[HSE06@PBE] Ge1 Si4 Sn1(010) surface in Imm2, no. 44, 4.0 Å slab, dangling bonds saturated with H: calculated bandgap = 2.3 eV
[r2SCAN+rVV10] AlNbO4 in Cmc21: calculated bandgap = 3.5 eV